Calculated properties

crystal  symmetry  theory  remark  alloy formation enthalpy from the Immm parent compounds Pb4CdTe5 and Pb4CdS5 [meV atom⁻¹]
Pb4CdTe2S3  Immm, no. 71  GGA-PBEsol  doubtful: the cell and its end members may not have kept one structure  38.24